Computed values

Within PBEsol, harmonic, orthorhombic TaRuGe (space group No. 62) (element: Ge) is found to have a 1D u_rms (Ge, 298 K, PBEsol) of 0.075 Å.
Within PBEsol, harmonic, trigonal Ir2BeGe2 (space group No. 164) (element: Ge) is found to have a 1D u_rms (Ge, 298 K, PBEsol) of 0.075 Å.
Within PBEsol, harmonic, orthorhombic LuGaGe (space group No. 63) (element: Ge) is found to have a 1D u_rms (Ge, 298 K, PBEsol) of 0.084 Å.
orthorhombic TaRhGe (space group No. 62) (element: Ge) was studied in PBEsol, harmonic, where its 1D u_rms (Ge, 298 K, PBEsol) equals 0.063 Å.